## GeSiS3 [P2_1/c]
G₀W₀@r2SCAN results
calculated minimum direct gap minus fundamental gap from G0W0, excluding exciton binding: 0.02 eV

## Hf4In3C2 [P6_3/mmc]
DFT (r2SCAN) results
heat of formation: -0.71 eV per atom

## La2SmO3I3 [Cmme]
DD-r2SCANH results
remark: 4f levels left out
calculated band gap Eg: 5.64 eV

## Ni5Pt3 [R-3m]
DFT (r2SCAN) results
site magnetic moment (max.): 0.97 Bohr magnetons
μ0M: 0.57 T
magnitude of the spin polarisation of the Fermi-level density of states: 48 %
energy gain of the FM state over the most stable alternative spin configuration: 80 meV per magnetic atom

## LiYO2 [R-3m]
DFT (r2SCAN) results
magnetic moment per atom: 0.00 μB per atom

## Cs20IrAs3S16F8 [C2]
DFT (r2SCAN) results
heat of formation: -1.59 eV per atom

## ordered YGe0.5Si0.5 [P2_1/m]
DFT (r2SCAN) results
shear modulus of elasticity: 66 GPa
elastic modulus: 158 GPa

## ScV2Te3 [P6322]
r2SCAN+rVV10 results
heat of formation: -0.82 eV per atom

## GaCr(BO3)2 [R-3]
hybrid DFT (HSE06) results
calculated minimum direct band gap: 5.11 eV

## Zr8ZnAl5 [Cmmm], (112)-oriented surface
DFT (r2SCAN) results
surface formation energy: 1.99 J/m^2

## Sr2MgN2 [I4/m]
r2SCAN+rVV10 results
volume: 19.6 Å³/atom

## AcTaO4 [Cmc2_1]
DD-r2SCANH with spin-orbit coupling results
calculated band gap Eg: 5.51 eV

## CaLu2O4 [Cmcm]
hybrid DFT (HSE06) results
calculated minimum direct band gap: 4.97 eV

## TaWMoAl [Pmmm]
DFT (r2SCAN) results
bulk modulus B0: 229 GPa

## Pd3Pb [Pm-3m], (211) surface
DFT (r2SCAN) results
work function Φ: 4.39 eV

## Ti3(BO3)4 [R-3]
hybrid DFT (HSE06) results
calculated minimum direct band gap: 3.75 eV

## Lu14RhHfW8O48 [P2]
DFT (r2SCAN) results
shear modulus of elasticity: 81 GPa
elastic modulus: 212 GPa

## NaLaCo2O5 [Pnma]
r2SCAN+U results
shear modulus of elasticity: 64 GPa
elastic modulus: 170 GPa

## Rh2Te2O6(TeO3) [Cc]
hybrid DFT (HSE06) results
calculated band gap Eg: 2.08 eV

## TaSeCl [P31m]
vdW-DF-cx results
D_calc: 7.61 g cm⁻³
E_hull (compound itself excluded from the hull): 103 meV atom⁻¹

## Cs3C8 [R-3m], (0001)-oriented surface
r2SCAN+rVV10 results
work function Φ: 2.01 eV

## MgHf18N12S15 [Cm]
DFT (r2SCAN) results
remark: the magnetic order is undecided
magnetic moment per atom: 0.04 μB per atom

## KAlTi2N4 [R-3m]
r2SCAN+rVV10 results
volume: 10.8 Å³/atom

## Mg2Ni3O6 [C2/m]
hybrid DFT (HSE06) results
heat of formation: -1.76 eV per atom

## DyTaO4 [C2/c]
DFT (r2SCAN) results
heat of formation: -3.58 eV per atom

## NbPd17Au7Zn11Al12 [P3m1]
DFT (r2SCAN) results
magnetic moment per atom: 0.00 μB per atom

## W26C27 [P-6m2], (10-10)-oriented surface
DFT (r2SCAN) results
surface formation energy: 3.37 J/m^2

## Be4PoTe3 [Pmn2_1], (210)-oriented surface
r2SCAN+rVV10 results
surface formation energy: 0.50 J/m^2

## Ti2Fe3Zn [P-3m1], (01-12)-oriented surface
DFT (r2SCAN) results
work function Φ: 3.47 eV

## La7Hf [Fm-3m], (211)-oriented surface
DFT (LDA) results
surface formation energy: 1.00 J/m^2

## LiYF4 [Ia-3d]
DFT (r2SCAN) results
shear modulus of elasticity: 27 GPa
elastic modulus: 72 GPa
lab value: LiYF4 (I41/a): shear modulus 32 GPa, Young's modulus 75 GPa

## Zn3SnMo4O16 [Cm]
hybrid DFT (HSE06) results
calculated minimum direct band gap: 2.54 eV
calculated Eg^SOC: 2.44 eV